| compound | symmetry | case | method | near-Fermi-level density of states (DOS, window half-width ≈ 0.2 eV) [states/eV per atom] |
|---|---|---|---|---|
| AuCu3Sn4 | C2/m | +3% shear strain between [010] and [100] | LDA | 0.316 |